gallium(III) arsenide, complex formed by a B-on-Ga substitution and a vacant Ga site (BGa–VGa), charge 0, spin 3/2, about Cs symmetry, nucleus: As with 4 Ga at 2.45 to 2.47 Å, 7.27 Å from the atom with the most spin, mean of 2 alike | PBEsol on HSE06 geometries (remark: the ground state is unsure; not a gapped ground state in this method; the isotropic part lacks core polarization; in a test radical the isotropic part was over 25% off the all-electron value) | ⁷⁵As isotropic hyperfine coupling constant a_iso 11.3 MHz | b(⁷⁵As) (anisotropic hf term, A∥ = a + 2b) 5.09 MHz
indium(III) phosphide, As-on-In substitution (AsIn), charge +1, spin 1/2, about Td symmetry, nucleus: As with 4 P at 2.45 to 2.47 Å, part of the defect, 2.45 Å from the atom with the most spin | PBEsol on HSE06 geometries (remark: the isotropic part lacks core polarization; in a test radical the isotropic part was over 25% off the all-electron value) | ⁷⁵As isotropic hyperfine coupling constant a_iso 2636 MHz | b(⁷⁵As) (anisotropic hf term, A∥ = a + 2b) 0.00 MHz
tetragonal germania, complex formed by an As-on-Ge substitution and a F-on-O substitution (AsGe–FO), charge +1, spin 1/2, about Cs symmetry, nucleus: As with 5 O at 1.78 to 1.94 Å, part of the defect and with the most spin | PBEsol on HSE06 geometries (remark: this charge is never the stable one; the isotropic part lacks core polarization; in a test radical the isotropic part was over 25% off the all-electron value) | ⁷⁵As isotropic hyperfine coupling constant a_iso 5939 MHz | b(⁷⁵As) (anisotropic hf term, A∥ = a + 2b) 41.1 MHz